DFT results

When Fe on Ga's site next to interstitial N in wurtzite GaN (P63mc) (charge +2, spin 2, about C1 symmetry) is calculated with DFT-HSE06 (remark: may be spin-contaminated), the spin population summed over all Fe atoms is 3.81 electrons, the spin population summed over all Ga atoms is 0.06 electrons and the spin population summed over all N atoms is 0.14 electrons.